Calculated properties

Sr7Mn4O15 [P2_1/c], at T = 600 K
functional: r2SCAN+U
lattice thermal conductivity: 1.2 W/(m K)
isotopically pure lattice thermal conductivity: 1.2 W/(m K)
lattice thermal conductivity in 100 nm grains: 1.2 W/(m K)
lattice thermal diffusivity: 0.42 mm²/s
isochoric heat capacity: 2.96 MJ/(m³ K)
heat capacity weighted anharmonic linewidth percent of frequency: 6.2